When the (11-20) surface of ZrAgAl (P-6m2) (6.7 Å film) is calculated with DFT-LDA (remark: doubtful: it includes the strain energy of another functional's geometry), the specific surface energy is 1.9 J/m2.

We ran DFT (PBEsol) on a (110)-oriented surface of SrAgBi (F-43m) (slab thickness = 7.5 Å) and found that its specific surface energy is 0.6 J/m2.

When a (110)-oriented surface of Rb2KRhF6 (Fm-3m) (slab thickness = 9.4 Å) is calculated with DFT (r2SCAN), the specific surface energy is 0.4 J/m2.

We ran rev-vdW-DF2 on a (100)-oriented surface of disodium cyanamide (C2/m) (slab thickness = 14.2 Å) (remark: doubtful: it includes the strain energy of another functional's geometry) and found that its specific surface energy is 0.7 J/m2.